elementary step Sc(CH$_{3}$CH(CH$_{2}$)CH$_{3}$)Br$_{2}$* + H* → ScBr$_{2}$* + CH$_{3}$CH(CH$_{3}$)CH$_{3}$* over Al$_{3}$Sc(111) with mixed Al/Sc termination
functional: r²SCAN+rVV10//rev-vdW-DF2
remark: this method puts whole depositions too far uphill
energy change of the surface reaction, each species adsorbed on its own: 0.08 eV

interstitial Cl in amorphous In-Ga-Zn oxide (In:Ga:Zn = 1:1:4), Fermi level at the conduction band minimum, against ½Cl2
functional: DFT (r2SCAN)
remark: a learned potential made the glass; not checked against measurements
formation energy standard deviation among defect sites, charge -1: 0.29 eV

MoF$_{5}$(ads) → MoF$_{4}$(ads) + F(ads) on the Mo(110) surface
functional: optB88-vdW//rev-vdW-DF2
remark: this method puts whole depositions too far uphill
energy change of the surface reaction, each species adsorbed on its own: -0.64 eV

freestanding (011)-oriented Hf$_{0.5}$Zr$_{0.5}$O$_{2}$ thin film 6 cation layers thick, cut from the ferroelectric orthorhombic Pca2_1 phase, polarization along the c axis, alternating Hf/Zr layers, OH⁻ added to the positive side and H⁺ to the negative side, 1 of each per 37 Å² surface cell
functional: one-shot HSE06 on r²SCAN+rVV10 orbitals and geometries
remark: not checked against measurements; sensitive to the arrangement of H; the k-mesh can miss a band edge
bulk-based EA of the positively polarized surface: 2.25 eV
electron affinity from the bulk CBM at the negative polar surface: 1.15 eV